Computed values

the elementary step AlHF* + * → AlH* + F* on Mo(110) was studied in rev-vdW-DF2 (remark: this method missed its lab check), where its forward activation barrier from the adsorbed reactant equals 1.08 eV.
solid Ga(iPr-amd)3 (molecular crystal, space group R3, 1 formula unit per primitive cell, hypothetical packing copied from the In analogue, an ordered model of a disordered crystal) was studied in PBE0-D4//rev-vdW-DF2 (remark: the same calculation in rev-vdW-DF2 missed its lab check on differences between like compounds), where its static sublimation energy without vibrational contributions equals 114.6 kJ/mol, its enthalpy of sublimation at 298 K equals 111.2 kJ/mol and its ΔE_disp (D4 part of the static sublimation energy) equals 144.9 kJ/mol.
Within transition-state theory on r2SCAN+rVV10 (no better than guessing on published processes), the initial uptake of tricarbonyl(trimethylenemethane)ruthenium after the inhibitor (dimethylamino)trimethylsilane (100 Pa; a layer with a one-molecule gap in each cell wherever it stays) on Mo native oxide (a-MoO3 model, OH density 4.1 nm⁻²) versus a-SiO2 (OH density 4.1 nm⁻²) (precursor pressure of 10 Pa) (remark: this method missed its lab check on sticking probabilities; first steps on ideal surfaces, not a film's selectivity; one patch of a glass that a learned potential made; the limits are for a further step that takes 1 s or no time; the reference surface relaxed to a lower form; the slab has a lower form; this approach missed its lab check on selectivity; uptake on SiO2 is rough; uptake on oxidised Mo is rough) is found to have a lower-bound log₁₀ uptake-rate ratio, oxidised Mo/SiO2, at 150 °C of 10.7 and an upper end of the estimated range of log10 of the oxidized Mo to SiO2 uptake rate ratio at 150 °C of 14.8.
Within DD-PBE0, interstitial O in amorphous InGaZnO4 of low density (4.75 g/cm³) (at a site where it rests at charge 0 as a peroxide ion, with O bonded to Ga at 1.84 Å, and O bonded to Zn at 1.90 Å, In at 2.18 Å) (remark: a learned potential made the glass; not checked against measurements, and a related check on crystals missed; one site in one model) is found to have a trap depth E_c − E_t (0/2−) of 1.52 eV and a trap level E_t − E_v (0/2−) of 2.60 eV.
An inhibitor layer of butanethiol (bound by BuSH + NH2* → C4H9S* + NH3) on (101)-oriented α-cristobalite SiO2 capped with 4.9 NH2 per nm² of surface (1.63 nm² surface unit cell) was studied in HSE06-D3(BJ)//r2SCAN+rVV10 (remark: r2SCAN+rVV10 missed its lab check on layers' densities and losses; the slab has a lower form; this layer may not form), where its reaction energy per added molecule from 0 to 0.6 per nm² equals -0.30 eV, its reaction energy per added molecule from 0.6 to 1.2 per nm² equals -0.36 eV, its reaction energy per added molecule from 1.2 to 1.8 per nm² equals -0.38 eV, its reaction energy per added molecule from 1.8 to 2.5 per nm² equals -0.20 eV, its reaction energy per added molecule from 2.5 to 3.1 per nm² equals -0.33 eV and its reaction energy per added molecule from 3.1 to 3.7 per nm² equals -0.36 eV.
Within r2SCAN with HSE06 band edges, Ga at the Sc position in cubic scandium oxide in Ia-3, No. 206 (at the 8a Wyckoff position with 6 O nearest neighbours, average distance 2.12 Å) (remark: a lower state may be missing; the host's gap may be too narrow) is found to have a trap level E_t − E_v (0/2−) of 5.29 eV and a trap depth E_c − E_t (0/2−) of 0.40 eV.
Within DD-RSH-CAM, the P interstitial in rutile titanium dioxide (remark: a lower state may be missing; an unsure finite-size correction; this method missed its lab check on levels) is found to have a FWHM at 300 K of the luminescence from hole capture by a centre of charge +4 of 0.84 eV.
an excess W atom in non-crystalline Ni60Nb40 (geometry-optimized from the largest cavities, site average) was studied in r2SCAN (remark: this method missed its lab check; a learned potential made the glass; other atoms move most in some hops; single hops understate the barrier to diffusion), where its migration barrier of the lowest-energy single hop, relative to its starting site equals 1.69 eV.
tin atom replacing oxygen in a free-standing SnO monolayer was studied in dielectric-dependent range-separated hybrid r2SCAN (remark: the same atoms are lower as another defect; such values missed their lab check), where its trap level E_t − E_v (+/0) equals 2.15 eV, its trap depth E_c − E_t (+/0) equals 3.47 eV, its charge-state transition energy E(+1/0) on the absolute vacuum scale equals -4.90 eV, its trap level E_t − E_v (0/−) equals 3.08 eV, its trap depth E_c − E_t (0/−) equals 2.54 eV and its charge-state transition energy E(0/-1) on the absolute vacuum scale equals -3.97 eV.
the reaction Co(CO)3(NO)(g) → Co(s) + CO2(g) + 2 CO(g) + 1/2 N2(g) was studied in ωB97M(2) with measured sublimation enthalpies (remark: the same calculation in ωB97M-V missed its lab check), where its ΔH_298K for the reaction equals 0.40 eV.
the gas-phase ligand exchange Hf(CH3O)4 + BH3 → HfH(CH3O)3 + BH2OCH3 was studied in collision-limit rate theory on r2SCAN-D4//ωB97X-D3(BJ) (remark: not checked against measurements; no saddle was found, and the real rate may be far lower; the pair may be trapped as a complex), where its log10 of the upper-bound bimolecular rate constant in cm³/(molecule·s) at 100 °C (high-pressure limit) equals -9.4, its log10 of the upper-bound bimolecular rate constant in cm³/(molecule·s) at 200 °C (high-pressure limit) equals -9.3, its log10 of the upper-bound bimolecular rate constant in cm³/(molecule·s) at 300 °C (high-pressure limit) equals -9.2 and its log10 of the upper-bound bimolecular rate constant in cm³/(molecule·s) at 400 °C (high-pressure limit) equals -9.1.
Within optB88-vdW//rev-vdW-DF2, anti-CdI2-type dititanium oxide (remark: not checked against measurements) is found to have a ΔH_f(298 K) from Ti(s) and O2(g, 1 bar), harmonic approximation of -1.974 eV atom⁻¹.